Computed values

r2SCAN gives BaHgAsF (space group P4/nmm) a density of 7.658 g/cm³, a mean distance to the nearest neighbour of 2.742 Å, a lattice constant a of 4.485 Å and a mean distance from the Hg site to its 8 nearest neighbours of 2.996 Å. r2SCAN predicts that Hf$_6$SnBi$_2$ (space group P-6, #174) has a density of 13.01 g/cm³ and a mean distance to the nearest neighbour of 2.913 Å. PBEsol gives MnCo$_2$Pd (space group P3m1, #156) a density of 9.414 g/cm³, a mean distance to the nearest neighbour of 2.484 Å, a lattice constant a of 2.642 Å, a lattice constant c of 8.150 Å and a mean distance from the Mn site to its 12 nearest neighbours of 2.608 Å. r2SCAN predicts that ordered Ga$_{0.5}$Al$_{0.5}$N (space group P3m1, #156) (ordered, space group P3m1, 12% unlike pairs) has a density of 4.746 g/cm³, a mean distance to the nearest neighbour of 1.910 Å, a lattice constant a of 3.147 Å and a lattice constant c of 20.36 Å.